GGA-PBE gives AgScO2 (space group P3m1) an E_form of -1.93 eV atom⁻¹.
r²SCAN predicts that WSiC2 (space group P3m1) (remark: doubtful: it includes the strain energy of another functional's geometry) has an E_form of 0.17 eV atom⁻¹.
revTPSS gives RhNi2AgAl4 (space group P4/mmm) (remark: doubtful: it includes the strain energy of another functional's geometry) an E_form of -0.54 eV atom⁻¹.
GGA-PBE gives HfNiSi2 (space group P4/mmm) an E_form of -0.43 eV atom⁻¹.
PET-MAD-S 1.6 (machine-learned potential) gives KNaPbN2 (space group P-4m2) an E_form of 0.42 eV atom⁻¹.
DFT-LDA gives Ga4TeSeS2 (space group P3m1) an E_form of -0.53 eV atom⁻¹.
PET-OMAD-S (machine-learned potential) predicts that Hf4ZrN5 (space group R-3m) has an E_form of -1.95 eV atom⁻¹.
MACE-MPA-0+D3(BJ) (machine-learned potential) predicts that LiAuRe2O8 (space group I-4) has an E_form of -1.54 eV atom⁻¹.
PET-OMAD-S (machine-learned potential) gives Ge2Sb2Te5 (space group P1) (P1-type order, 56% pairs of dissimilar atoms) an E_form of -0.07 eV atom⁻¹. As measured, Ge2Sb2Te5 (layered tetradymite-like, P-3m1) has a formation enthalpy of -96.16 kJ/mol (298 K, silver-saturated, extrapolated from 455-505 K, EMF of galvanic cells).
r²SCAN gives Ba2TiSnO6 (space group P4/mmm) (remark: doubtful: it includes the strain energy of another functional's geometry) an E_form of -2.94 eV atom⁻¹.
WC predicts that Sr3LaTa3O12 (space group R3m) (remark: doubtful: it includes the strain energy of another functional's geometry) has an E_form of -3.13 eV atom⁻¹.
MS2 predicts that Na2ZnS2 (space group P21/c) (remark: doubtful: it includes the strain energy of another functional's geometry) has an E_form of -1.06 eV atom⁻¹.
PET-OMat-S (machine-learned potential) predicts that Sn5C3Ge2 (space group Imm2) has an E_form of 0.61 eV atom⁻¹.
DFT-LDA predicts that In2Ga2AlSb5 (space group R3m) (remark: doubtful: it includes the strain energy of another functional's geometry) has an E_form of -0.09 eV atom⁻¹.
GGA-PBE predicts that MgTbCo (space group Pnma) has an E_form of -0.11 eV atom⁻¹.
GGA-PBEsol gives CdVO3 (space group P4mm) an E_form of -1.75 eV atom⁻¹.